{"formula": "PX-phase lead(II) titanate", "case": "temperature: 300", "xc": "Boltzmann equation in r²SCAN", "mean lattice thermal conductivity at 300 K by the Boltzmann equation in r2SCAN [W/(m K)]": 1.63, "lattice thermal conductivity in r2SCAN at 300 K in the worst direction [W/(m K)]": 1.05, "ratio of the lattice thermal conductivity in r2SCAN at 300 K in the best direction to that in the worst": 2.6, "mean width of the phonons, as a share of their frequency, in r2SCAN at 300 K [%]": 5.3, "share of the lattice thermal conductivity that is tunnelling between modes at 300 K by the Boltzmann equation in r2SCAN [%]": 30.84, "observed": "PbTiO3 (P4mm): thermal conductivity 2 W/(m K) (single crystal)"}
{"formula": "Sc3SiB5", "sg": "P-3m1, #164", "xc": "r²SCAN+rVV10", "density [g/cm³]": 3.55, "energy above competing phases [meV/atom]": 109, "cohesive energy [eV/atom]": 6.19, "states at Fermi level [per eV per atom]": 0.37}